Compound  System  Functional  Remark  Hf 4f7/2 CLS relative to Hf coordinated to 4 Br in an isolated HfBr4 molecule [eV]  Hf 4f7/2 BE shift, initial-state part (reference: Hf bonded to 4 Br in gas-phase HfBr4) [eV]  Electronic relaxation part of the hafnium 4f7/2 XPS shift, referenced to Hf attached to 4 Br in HfBr4 vapour [eV]
HfO2(-111) (monoclinic, hydroxylated, 2.3 terminal OH nm⁻² + 2.3 bridging OH nm⁻²)  Hf atom (in Br2HHfO; bonded to O and 2 Br, and to 3 O of the surface) of the adsorbed product of the step O-HfBr3* + H2O → O-HfBr2(OH)* + HBr (earlier: HfBr4 binds at O-H and loses Br as HBr), at a coverage of 0.76/nm²  r²SCAN ΔSCF on r²SCAN+rVV10 geometries  not checked against measurements; the product may have lower forms; less sure for a transition metal in a compound  -2.08  -1.39  -0.69